DFT results

## TiMoSi₂C₄ (P3m1, trigonal), under an applied pressure of 16 GPa
r²SCAN results
volume change: -6.598 %

## Al2CS (P-4m2), at 4.5 GPa
r²SCAN results
volume change: -3.359 %

## BCl3 (P63/m), at 4 GPa
HSE06+D3 results
volume change: -28.23 %

## CaTi2Ir2 (I4/mmm), at 2.5 GPa
r²SCAN results
volume change: -1.747 %

## C₅N₄ (R3c, rhombohedral), under an applied pressure of 1 GPa
HSE06+D3 results
volume change: -9.057 %

## RbTl₂NbSe₄ (I4̄2m, tetragonal), under an applied pressure of 1 GPa
HSE06 results
volume change: -5.211 %

## CdZn₄Se₄Te (R3m, rhombohedral), under an applied pressure of 0.5 GPa
r²SCAN results
volume change: -0.839 %

## CaRh₂GaSi (I4mm, tetragonal), under an applied pressure of 10 GPa
r²SCAN results
volume change: -7.020 %